Computed values

Task: estimate the HSE06 ΔSCF on r²SCAN+rVV10 geometries result for a surface Zr atom (bonded to 6 O, and to O of the adsorbate; 0.8 Å below the adsorbate-free surface's top heavy atom; one of 2 alike) beside intact adsorbed acetic acid on pristine monoclinic ZrO2(-111) (coverage 0.75 per nm²) (remark: its lab check passed, but had no case like this; its calibration, in a metal, may not carry over; at best metastable, as a reacted form is lower; less sure for a transition metal in a compound).
Answer: zirconium 3d5/2 ionisation energy referred to the adsorbate-free surface's vacuum level after calibration against a single measured line 186.67 eV